Calculated properties

We ran DFT (LDA) on ordered Ta0.5Nb0.5N (Cm) (-1.2% axial strain in the [001] direction) and found that its lattice constant a is 10.33 Å, its lattice constant b is 5.764 Å, its lattice constant c is 5.103 Å, its density is 11.38 g/cm³, its mean distance to the nearest neighbour is 2.064 Å and its shortest distance from Nb to its first shell of neighbours is 2.024 Å. We ran DFT-PBEsol on Al3GaP4 (Cm) and found that its lattice constant a is 14.32 Å, its lattice constant b is 3.857 Å, its lattice constant c is 6.672 Å, its density is 2.796 g/cm³, its mean distance to the nearest neighbour is 2.362 Å and its β of the conventional cell is 117.8 °. When ordered In0.75Ga0.25N (Pm) ((001) plane strained biaxially by +1.5%) is calculated with DFT-PBE, the lattice constant a is 5.743 Å, the lattice constant b is 3.536 Å, the lattice constant c is 5.994 Å, the density is 6.415 g/cm³, the mean distance to the nearest neighbour is 2.087 Å and the shortest distance from N to its first shell of neighbours is 1.987 Å. When CaGa4O7 (C2/c) (-2% axial strain in the [001] direction) is calculated with DFT-PBE, the lattice constant a is 13.33 Å, the lattice constant b is 9.289 Å, the lattice constant c is 5.574 Å, the density is 4.274 g/cm³, the mean distance to the nearest neighbour is 1.888 Å and the shortest distance from Ga to its first shell of neighbours is 1.825 Å. We ran DFT-PBEsol on Ag3Cu3SnSb (Pmm2) ((001) plane strained biaxially by -1%) and found that its lattice constant a is 4.414 Å, its lattice constant b is 5.735 Å, its lattice constant c is 5.140 Å, its density is 9.631 g/cm³, its mean distance to the nearest neighbour is 2.744 Å and its shortest distance from Ag to its first shell of neighbours is 2.724 Å. When ordered CdSe0.5Te0.5 (R-3m) is calculated with DFT-PBEsol, the lattice constant a is 4.090 Å, the lattice constant c is 20.45 Å, the density is 7.256 g/cm³, the mean distance to the nearest neighbour is 2.878 Å, the shortest distance from Te to its first shell of neighbours is 2.984 Å and the longest distance from Te to its first shell of neighbours is 2.984 Å. We ran DFT-PBEsol on Y2ScInN4 (R3m) and found that its lattice constant a is 3.352 Å, its lattice constant c is 32.23 Å, its density is 6.252 g/cm³, its mean distance to the nearest neighbour is 2.334 Å, its shortest distance from N to its first shell of neighbours is 2.264 Å and its longest distance from N to its first shell of neighbours is 2.413 Å. We ran DFT (LDA) on Al2InGaO6 (R3) and found that its lattice constant a is 4.981 Å, its lattice constant c is 13.22 Å, its density is 5.864 g/cm³ and its mean distance to the nearest neighbour is 1.896 Å. When SrSnBi2 (I4/mmm) (+1.6% axial strain in the [110] direction) is calculated with DFT-PBEsol, the lattice constant a is 4.875 Å, the lattice constant c is 20.42 Å, the density is 8.544 g/cm³, the mean distance to the nearest neighbour is 3.426 Å, the shortest distance from Bi to its first shell of neighbours is 3.423 Å and the longest distance from Bi to its first shell of neighbours is 3.605 Å. When Y2GaVO7 (Cm) is calculated with DFT-PBEsol, the lattice constant a is 6.873 Å, the lattice constant b is 9.243 Å, the lattice constant c is 5.055 Å, the density is 4.342 g/cm³, the mean distance to the nearest neighbour is 1.844 Å and the β of the conventional cell is 102.2 °. When ordered NiGe0.5Si0.5 (P21/m) ((001) plane strained biaxially by +2%) is calculated with DFT-PBEsol, the lattice constant a is 5.333 Å, the lattice constant b is 3.438 Å, the lattice constant c is 5.544 Å, the density is 7.125 g/cm³, the mean distance to the nearest neighbour is 2.306 Å and the shortest distance from Ge to its first shell of neighbours is 2.340 Å. Experimentally, unstrained BN (hexagonal, P63/mmc) has a density of 2.25 g/cm³ (theoretical). Experimentally, unstrained BN (hexagonal, graphite-type, P63/mmc) has a = 2.504, c = 6.6 Å. We ran rev-vdW-DF2 on h-BN (P63/mmc) (-0.75% uniaxial strain along [0001]) and found that its lattice constant a is 2.510 Å, its lattice constant c is 6.498 Å, its density is 2.325 g/cm³, its mean distance to the nearest neighbour is 1.449 Å, its shortest distance from N to its first shell of neighbours is 1.449 Å and its longest distance from N to its first shell of neighbours is 1.449 Å.